According to DFT-HSE06, an O vacancy holding two H in amorphous InGaZnO4 of low density (5.53 g/cm³) (mean over sites) (remark: a learned potential made the glass; not checked against measurements) has a ΔE<sub>fill</sub> per H from H<sub>2</sub> gas, empty vacancy q = 0, filled vacancy q = 0, E<sub>F</sub> at CBM (negative = energetically favourable) of 0.15 eV and a ΔE<sub>fill</sub> per H from H<sub>2</sub> gas, empty vacancy q = +2, filled vacancy q = 0, E<sub>F</sub> at CBM (negative = energetically favourable) of 0.08 eV.
According to DFT-HSE06, an O vacancy occupied by a single H atom in amorphous In-Ga-Zn-O (In:Ga:Zn = 1:2:1) (mean over 6 sites with 1 In and 2 Ga nearby) (remark: a learned potential made the glass; not checked against measurements) has a ΔE<sub>fill</sub> per H from H<sub>2</sub> gas, empty vacancy q = +2, filled vacancy q = +1, E<sub>F</sub> at CBM (negative = energetically favourable) of -0.33 eV.
At the DFT-r2SCAN level, an O vacancy that has trapped two H in amorphous In–Zn oxide of composition In:Zn = 1:5 (site-averaged value) (remark: a learned potential made the glass; not checked against measurements) shows a ΔE<sub>fill</sub> per H from H<sub>2</sub> gas, empty vacancy q = 0, filled vacancy q = 0, E<sub>F</sub> at CBM (negative = energetically favourable) of -0.02 eV and a ΔE<sub>fill</sub> per H from H<sub>2</sub> gas, empty vacancy q = +2, filled vacancy q = 0, E<sub>F</sub> at CBM (negative = energetically favourable) of 0.34 eV.
According to HISS, an O vacancy that has trapped two H in amorphous Ga–Zn oxide of composition Ga:Zn = 2:1 (site-averaged value) (remark: a learned potential made the glass; not checked against measurements) has a ΔE<sub>fill</sub> per H from H<sub>2</sub> gas, empty vacancy q = 0, filled vacancy q = 0, E<sub>F</sub> at CBM (negative = energetically favourable) of 0.01 eV and a ΔE<sub>fill</sub> per H from H<sub>2</sub> gas, empty vacancy q = +2, filled vacancy q = 0, E<sub>F</sub> at CBM (negative = energetically favourable) of -0.85 eV.